When RuTiCN in No. 166 is calculated with PET-OMAD-S (machine-learned potential), the min. optical phonon freq. at Γ (imag. as negative) is -159.9 cm-1.

When chalcopyrite CdGeAs2 is calculated with MACE-MPA-0+D3(BJ) (machine-learned potential), the min. optical phonon freq. at Γ (imag. as negative) is 31.10 cm-1.

When InSnSb2 in Cmmm is calculated with AM05, the min. optical phonon freq. at Γ (imag. as negative) is -28.64 cm-1.

We ran SevenNet-0 (machine-learned potential) on Pd5Mg in No. 189 and found that its min. optical phonon freq. at Γ (imag. as negative) is 69.96 cm-1.

We ran DFT-r2SCAN on GaPSSe3 in No. 1 (under biaxial strain of +1% in the (001) plane) and found that its min. optical phonon freq. at Γ (imag. as negative) is 59.88 cm-1, its average high-frequency dielectric constant is 5.993 and its polarization-averaged long-wavelength refractive index is 2.448.

We ran PET-MAD-S 1.6 (machine-learned potential) on Al5N2As3 in No. 44 (constrained to the Ga5N2As3 lattice) and found that its min. optical phonon freq. at Γ (imag. as negative) is 101.7 cm-1.

When ordered Cd0.75Mg0.25S0.5Te0.5 in No. 156 (at 6 GPa) is calculated with DFT-PBEsol, the min. optical phonon freq. at Γ (imag. as negative) is 12.12 cm-1.

We ran DFT-PBEsol on Ca4PSbBr2 in No. 10 and found that its min. optical phonon freq. at Γ (imag. as negative) is 35.11 cm-1.

We ran DFT-r2SCAN on Al2ScLa in No. 123 and found that its min. optical phonon freq. at Γ (imag. as negative) is 111.3 cm-1.

We ran HISS on AgCu5 in Cmmm and found that its min. optical phonon freq. at Γ (imag. as negative) is 109.2 cm-1.

We ran DFT-PBEsol on SrLi4As2 in No. 166 and found that its min. optical phonon freq. at Γ (imag. as negative) is 88.52 cm-1, its average high-frequency dielectric constant is 8.591, its Tr(κ_L)/3 at 300 K is 3.429 W/mK, its κ_lat ⊥ c at 300 K is 3.740 W/mK, its lattice thermal conductivity parallel to c (300 K) is 2.805 W/mK and its average lattice thermal conductivity of the isotopically pure crystal at 300 K is 3.451 W/mK.

When Mo2P3 in No. 187 (under biaxial strain of +2.25% in the (0001) plane) is calculated with DFT-PBEsol, the min. optical phonon freq. at Γ (imag. as negative) is 141.5 cm-1.

We ran HSEsol on V2ZrC2 in No. 166 and found that its min. optical phonon freq. at Γ (imag. as negative) is 142.9 cm-1.

When ottemannite (Sn2S3) (+1% uniaxial strain parallel to [010]) is calculated with PBEsol0, the min. optical phonon freq. at Γ (imag. as negative) is 31.25 cm-1.

When AuBa in No. 166 is calculated with DFT-HSE06 (remark: doubtful), the min. optical phonon freq. at Γ (imag. as negative) is 44.87 cm-1.

We ran DFT-PBEsol on monoclinic Ga2O3 (-1.6% uniaxial strain parallel to [100]) and found that its min. optical phonon freq. at Γ (imag. as negative) is 104.8 cm-1, its Tr(κ_L)/3 at 300 K is 15.84 W/mK and its average lattice thermal conductivity of the isotopically pure crystal at 300 K is 15.99 W/mK. When unstrained Ga2O3 (β, C2/m) is measured, the thermal conductivity is 21 W/(m K).